DFT results

* trigonal La₃YO₆ (space group P3m1): DFT-LDA E_f -3.82 eV atom⁻¹
* hexagonal CdSnTeSe (space group P6̄m2): rev-vdW-DF2 E_f -0.23 eV atom⁻¹